Compound	Space group	Method	Calculated minimum direct band gap [eV]
Ba4SiGeS4Se4	Pm, #6	DD-RSH-CAM	3.894